{"compound": "2H-WS2 (P63/mmc) with Fe on 4.17% of the W sites (7.7×10²⁰ cm⁻³)", "system": "bulk layered crystal, periodic array of neutral dopants, at the undoped r2SCAN+rVV10 lattice, site symmetry -6m2", "method": "r2SCAN+rVV10", "remark": "not checked against measurements; another form is close in energy, and other methods may prefer it", "lattice strain ε_⊥c for an unconstrained cell [%]": 0.114, "Δa/a per unit doping concentration [Å³]": 0.01, "theoretical bandgap shift caused solely by the dopants' lattice strain [eV]": -0.013}